First-principles data

compound & space group & system & theory & remark & result & experiment \\
\hline
ScInAlN3 & P3m1, No. 156 & (11-20) surface, 7.8 Å thick layer & PBEsol & - & average nearest-neighbour interatomic distance 2.062 Å; film thickness t from the outermost nuclear positions 6.530 Å; minimum nearest-neighbour distance 1.897 Å & - \\
La4S5O & Cm, No. 8 & - & PBE & - & effective mass of electrons 0.91 mₑ & - \\
calcium chloride & R-3m, No. 166 & substitutional Se on the Cl site (Se_Cl), on 1 of 32 sublattice sites & HSE03 & - & calculated widest band gap in the vicinity of the Fermi level 4.086 eV; calculated energy of the lowest unoccupied state relative to the highest occupied state 1.238 eV; total spin moment per cell 1 μB; largest atomic spin magnetic moment 0.509 μB & undoped CaCl2 (Pnnm): band gap = 10.5 eV (single crystal, XPS and quantum yield) \\
MgZn5O6 & P3m1, No. 156 & neutral vacancy on the Zn sublattice (V_Zn) (site 3 of 5), 36-atom supercell & PBE & doubtful: the moment doesn't fit the electron count, so bands are partly filled on this k-mesh & total spin moment per cell 1.751 μB; largest atomic spin magnetic moment 0.314 μB & - \\
LiMgH3 & R3c, No. 161 & (11-20) surface, 9.9 Å thick layer & r²SCAN & - & calculated E_gap 3.53 eV & - \\
In2GaAs3 & Cc, No. 9 & (010) surface, 19.0 Å thick layer & r²SCAN & - & CBM depth below vacuum 4.27 eV & - \\
ordered Hf0.5Ti0.5Si & P21/m, No. 11 & (010) surface, 5.5 Å thick layer & PBE & - & density of electronic states g(E) within roughly 0.2 eV on either side of the Fermi level 0.505 states/eV per atom & - \\
TiNbGe2 & Cmmm, No. 65 & (010) surface, 7.0 Å thick layer & r²SCAN & - & density of electronic states g(E) within roughly 0.2 eV on either side of the Fermi level 0.681 states/eV per atom & - \\
WMo2Si6 & C222, No. 21 & neutral W antisite on the Mo site (W_Mo), 36-atom supercell & PBEsol & - & calculated energy of the lowest unoccupied state relative to the highest occupied state 0.000 eV & - \\
RhAl3 & P4/mmm, No. 123 & - & PBE & - & density of electronic states g(E) within roughly 0.2 eV on either side of the Fermi level 0.394 states/eV per atom; Fermi-surface average of vF 7.209 10⁵ m/s & - \\
Al12P9SbAs2 & Cm, No. 8 & - & PBE & - & hole eff. mass (directional harmonic avg.) 0.327 mₑ; energy relative to the composition-weighted average of Al4P3As and Al4P3Sb in their R3m forms -0.804 meV/atom & - \\
ordered GaP0.2As0.8 & R3m, No. 160 & - & PBEsol & - & a-axis lattice constant 3.971 Å; cell length c 48.62 Å; volumetric mass density 5.095 g/cm^3; average nearest-neighbour interatomic distance 2.419 Å; minimum nearest-neighbour distance 2.358 Å & - \\
ordered Hf0.25Zr0.75O2 & I-42m, No. 121 & substitutional F on the O site (F_O) (next to 1 Hf and 1 Zr), on 1 of 16 sublattice sites & r²SCAN & doubtful: it includes the strain energy of another functional's geometry & substitution energy 0.97 eV & - \\
CuPt-ordered In0.5Ga0.5P & - & (11-20) surface, 10.0 Å thick layer & HSE06@PBE & - & calculated E_gap 1.69 eV & bulk In0.5Ga0.5P (CuPt-ordered, R3m): band gap = 1.85 eV (298 K, ordered alloy, smallest gap observed) \\
In2SbI & - & Se substituting for I in a sheet, 25% Se & PBEsol & doubtful: the moment doesn't fit the electron count, so bands are partly filled on this k-mesh & total spin moment per cell 0.555 μB; largest atomic spin magnetic moment 0.052 μB & - \\
ordered Ta0.5Nb0.5Ru3 & P4/mmm, No. 123 & neutral vacancy on the Ta sublattice (V_Ta), 32-atom supercell, referenced to the pure elements & MACE-MPA-0 (machine-learned potential) & - & ΔEf 4.26 eV & - \\